Computed values

crystal, space group, theory, calculated band gap Eg [eV]
monoclinic Ga₄Y₂Sr₆O₁₅, P2/c, DD-r²SCANH with spin-orbit coupling, 6.72
HfSn2O6, P42/mnm, hybrid DFT (HSE06), 4.15